First-principles data

formula; symmetry; system; method; remark; result
niobium metal; Im-3m; W_Nb; DFT-r2SCAN; -; "partial charge on tungsten from Bader analysis -1.02 e; atomic magnetic moment of tungsten 0.0 μ_B; defect relaxation volume -2.5 Å³; minimum W-Nb distance 2.82 Å"
Ru(0001) (clean surface); -; "W atom (in C10H24N3W; bonded to 3 N, and to Ru of the surface) of reacted W(NtBu)2(NMe2)2 (split into C10H24N3W (on Ru) and C2H6N (on Ru)), at a coverage of 0.63/nm²"; r²SCAN on r²SCAN+rVV10 geometries; other products may be lower; "initial-state Bader charge of W (no core hole) 1.86 e; QTAIM charge of W in the presence of the core hole, including the hole's charge 1.44 e; adsorbate's uptake of Bader electrons in response to core ionisation (overstates the charge transfer) 1.10"
an extra W atom in amorphous Ru80P20; -; relaxed from the largest voids, mean over sites; DFT-r2SCAN; a learned potential made the glass; "Bader charge of W at the saddle point of the lowest-barrier hop 1.00 e; VB(W) at the TS of the lowest-Ea hop 13.5 Å³; m_W at the transition state (TS) of the lowest-barrier hop 0.0 μ_B; NN distance of W (saddle point, lowest-barrier hop) 2.43 Å"
W(110) (clean surface); -; "surface W atom (bonded to 10 W, and to Hf of the adsorbate; level with the adsorbate-free surface's top heavy atom) beside intact adsorbed HfCl4, at a coverage of 0.88/nm²"; r²SCAN on r²SCAN+rVV10 geometries; -; "initial-state Bader charge of W (no core hole) -0.26 e; QTAIM charge of W in the presence of the core hole, including the hole's charge -0.88 e"